First-principles data

When SnSTe (P6$_{3}$mc) (+2% uniaxial strain along [1-100]) is calculated with HSE06+D3(BJ) (remark: without LO-TO splitting), the highest zone-center phonon frequency is 296 cm-1.